Simulation summary

1. bare ruthenium(0001), tetrakis(dimethylamido)hafnium adsorbed on a full inhibitor layer of p-toluidine (bound by toluidine → C7H8N* + ½ H2; 1.9 per nm²), less one molecule per cell,, 1.57 nm² cell: r²SCAN+rVV10 shortest distance from the molecule's N to the surface's Ru 2.19 Å, shortest distance from the molecule's Hf to the surface's Ru 2.98 Å, height of the precursor's Hf above the undisturbed layer's top heavy atom -0.1 Å, net Bader charge of the adsorbed molecule 0.05 e
2. a-SiO₂ (4.1 OH/nm²), reaction O-H* + Y(MeCp)3 → O-Y(MeCp)2* + MeCpH (Y(MeCp)3 = tris(methylcyclopentadienyl)yttrium) at a full inhibitor layer of (dimethylamino)trimethylsilane (bound by SiMe3(NMe2) + H* → SiC3H9* + C2H7N; 2.8 per nm²), less one molecule per cell,, 1.45 nm² cell, gas at 10 Pa: transition-state theory on HSE06-D3(BJ)//r²SCAN+rVV10 (remark: not checked against measurements; one patch of a glass that a learned potential made; the slab has a lower form; with estimated vibrations) log10 of the net rate per site in s⁻¹, ignoring competing reactions (150 °C) -3.5, log10 of the net rate per site in s⁻¹, ignoring competing reactions (250 °C) -3.5, log10 of the net rate per site in s⁻¹, ignoring competing reactions (350 °C) -3.4